At the DFT (PBEsol) level, the (100) Mg$_{3}$Pt$_{7}$ surface (C2/m) (6.9 Å film) shows a density of states within about 0.2 eV of the Fermi level of 0.834 states/eV per atom. At the DFT (LDA) level, the (100) surface of MgLaGa2Al (I-4m2) (8.6 Å film) shows a density of states within about 0.2 eV of the Fermi level of 0.554 states/eV per atom. According to r2SCAN+rVV10, the (11-20) surface of Ta2RuCoSi2 (R-3m) (7.8 Å film) has a density of states within about 0.2 eV of the Fermi level of 0.746 states/eV per atom. According to DFT (PBEsol), PdAuIn2 (Fm-3m) has a density of states within about 0.2 eV of the Fermi level of 0.251 states/eV per atom and a mean Fermi velocity of 11.18 10⁵ m/s. At the DFT (r2SCAN) level, the (11-20) surface of SrLaIr2Ga2 (P-3m1) (8.6 Å film) shows a density of states within about 0.2 eV of the Fermi level of 0.569 states/eV per atom. According to hybrid DFT (HSE06), HfFePtAl (F-43m) has a density of states within about 0.2 eV of the Fermi level of 0.344 states/eV per atom, a spin polarisation near the Fermi level of 17.05 % and a largest spin moment on one atom of 1.696 μB. At the HSEsol level, niobium (Fd-3m) shows a density of states within about 0.2 eV of the Fermi level of 0.830 states/eV per atom. According to DFT (LDA), a freestanding sheet of SbSe (C2/m) (1 layer) has a density of states within about 0.2 eV of the Fermi level of 0.051 states/eV per atom. At the hybrid DFT (HSE06) level, the (100) ZrNiGe surface (Pnma) (6.5 Å film) shows a density of states within about 0.2 eV of the Fermi level of 0.383 states/eV per atom. At the DFT (r2SCAN) level, the (10-10) TaMnGe surface (P-62m) (11.1 Å film) shows a density of states within about 0.2 eV of the Fermi level of 0.442 states/eV per atom, a spin polarisation near the Fermi level of -6.19 % and a largest spin moment on one atom of 3.898 μB. At the hybrid DFT (HSE06) level, the (10-10) PdPtGe surface (P6$_{3}$mc) (14.2 Å film) shows a density of states within about 0.2 eV of the Fermi level of 0.305 states/eV per atom. According to hybrid DFT (HSE06), the (100) FeRh$_{2}$Ge surface (I4/mmm) (7.9 Å film) has a density of states within about 0.2 eV of the Fermi level of 0.343 states/eV per atom, a spin polarisation near the Fermi level of -2.33 % and a largest spin moment on one atom of 3.644 μB. At the DFT (r2SCAN) level, the (11-20) Ti$_{2}$CAs surface (R-3m) (4.8 Å film) shows a density of states within about 0.2 eV of the Fermi level of 0.498 states/eV per atom. According to DFT (r2SCAN), the (001) Sc$_{3}$SeS$_{2}$ surface (Immm) (16.7 Å film) has a density of states within about 0.2 eV of the Fermi level of 0.643 states/eV per atom. At the DFT (r2SCAN) level, the (10-10) Nb$_{4}$V$_{2}$Mo$_{3}$ surface (P-3m1) (7.8 Å film) shows a density of states within about 0.2 eV of the Fermi level of 1.062 states/eV per atom. At the SG4 level, Au$_{4}$Ag$_{3}$Sn$_{2}$ (C2/m) shows a density of states within about 0.2 eV of the Fermi level of 0.252 states/eV per atom. According to DFT (r2SCAN), the (110) CaPb surface (P4/mmm) (5.0 Å film) has a density of states within about 0.2 eV of the Fermi level of 0.504 states/eV per atom. At the DFT (r2SCAN) level, the (10-10) La$_{2}$Pd$_{6}$Al surface (P-3m1) (5.0 Å film) shows a density of states within about 0.2 eV of the Fermi level of 0.446 states/eV per atom. At the hybrid DFT (HSE06) level, the (11-20) surface of SrNiGe2 (R-3m) (8.0 Å film) shows a density of states within about 0.2 eV of the Fermi level of 0.383 states/eV per atom. At the DFT (PBEsol) level, the (100) surface of La6ZnIn (I4/mmm) (5.3 Å film) shows a density of states within about 0.2 eV of the Fermi level of 1.665 states/eV per atom. At the rev-vdW-DF2 level, the (110) Mg$_{4}$Rh$_{5}$Zn surface (P4/mmm) (4.3 Å film) shows a density of states within about 0.2 eV of the Fermi level of 1.545 states/eV per atom. At the DFT (r2SCAN) level, the (111) RhIn$_{2}$ surface (Fm-3m) (10.9 Å film) shows a density of states within about 0.2 eV of the Fermi level of 0.544 states/eV per atom. At the hybrid DFT (HSE06) level, CrWCN (P3m1) shows a density of states within about 0.2 eV of the Fermi level of 0.411 states/eV per atom and a mean Fermi velocity of 4.189 10⁵ m/s. At the HSEsol level, a (100) film of Pt4Ni5 (about 8 Å thick ({110} on the underlying cubic axes), with Co for the outermost Ni) (remark: doubtful: the cells may be in different spin or electronic states, so their differences needn't come from the stated change) shows a density of states within about 0.2 eV of the Fermi level of 0.284 states/eV per atom, a spin polarisation near the Fermi level of -14.85 % and a largest spin moment on one atom of 2.328 μB.